With DFT (r2SCAN), we obtain for the Σ7 (0001) twist grain boundary in hcp Ti (remark: not checked against measurements) a work of cleaving the perfect crystal on the boundary's planes of 3.95 J/m².